Ca2Ga2As [R-3m]; r2SCAN; calculated density 4.17 g/cm^3; cohesive energy E_c 3.38 eV per atom; density of states at the Fermi level 0.423 per eV per atom
BeC2H6 [#72]; r²SCAN+D3; calculated density 1.00 g/cm^3; E_hull (compound itself excluded from the hull) 113 meV/atom
cesium tin chloride (Cs2SnCl4) [#41]; r²SCAN+rVV10; calculated density 3.37 g/cm^3; E_hull (compound itself excluded from the hull) 20 meV/atom; cohesive energy E_c 3.35 eV per atom
NaBa2TlPo4 [#121]; r²SCAN+rVV10; calculated density 7.52 g/cm^3; E_hull (compound itself excluded from the hull) 58 meV/atom; cohesive energy E_c 3.32 eV per atom
CuSe2Br [#14]; r²SCAN+rVV10; calculated density 5.00 g/cm^3; E_hull (compound itself excluded from the hull) -23 meV/atom; cohesive energy E_c 2.99 eV per atom
lanthanum iridium iodide (LaIrI) [#164]; r²SCAN+rVV10; calculated density 7.98 g/cm^3; E_hull (compound itself excluded from the hull) -19 meV/atom; cohesive energy E_c 5.68 eV per atom; density of states at the Fermi level 0.23 per eV per atom
BaSr2Bi4I2 [I4/mmm]; rev-vdW-DF2; calculated density 6.97 g/cm^3; density of states at the Fermi level 0.295 per eV per atom
ZrHg [P4/mmm]; r2SCAN; calculated density 11.35 g/cm^3; density of states at the Fermi level 0.61 per eV per atom
brannerite CeTi2O6; r²SCAN+rVV10; calculated density 4.97 g/cm^3; E_hull (compound itself excluded from the hull) 14 meV/atom; cohesive energy E_c 6.97 eV per atom
BC2N [Amm2]; r²SCAN+rVV10; calculated density 2.30 g/cm^3; E_hull (compound itself excluded from the hull) 247 meV/atom; cohesive energy E_c 7.09 eV per atom
CsCl-type KBr; r²SCAN+rVV10; calculated density 3.25 g/cm^3; E_hull (compound itself excluded from the hull) 33 meV/atom; cohesive energy E_c 3.15 eV per atom [measured: KBr (Fm-3m): cohesive energy 3.005 eV per atom; KBr (rocksalt, Fm-3m): density 2.75 g/cm³]
KBi2O2Cl3 [Cmcm]; r2SCAN; calculated density 5.44 g/cm^3; E_hull (compound itself excluded from the hull) 43 meV/atom; cohesive energy E_c 3.45 eV per atom
ThPo [#194]; r²SCAN+rVV10; calculated density 10.99 g/cm^3; E_hull (compound itself excluded from the hull) 149 meV/atom; cohesive energy E_c 5.18 eV per atom; density of states at the Fermi level 0.75 per eV per atom
barium magnesium antimonide (BaMgSb2) [#139]; r²SCAN+rVV10; calculated density 5.25 g/cm^3; cohesive energy E_c 3.34 eV per atom; density of states at the Fermi level 0.161 per eV per atom
intermetallic Li2CdZn [#216]; r²SCAN+rVV10; calculated density 4.94 g/cm^3; E_hull (compound itself excluded from the hull) 14 meV/atom; cohesive energy E_c 1.77 eV per atom; density of states at the Fermi level 0.30 per eV per atom
intermetallic Ca2RhAg [#225]; r2SCAN; calculated density 5.51 g/cm^3; cohesive energy E_c 3.42 eV per atom; density of states at the Fermi level 0.307 per eV per atom